[DFT (r2SCAN)] Dy4Si3S12 (No. 14): heat of formation = -1.64 eV per atom
[DFT (r2SCAN)] CoSrN (No. 131): heat of formation = -0.58 eV per atom